DFT results

formula & symmetry & method & lowest optical phonon frequency at Γ (imaginary shown as negative) [cm⁻¹] \\
\hline
Na2HgSiS2Se2 & Fmm2 & r2SCAN & 27.37 \\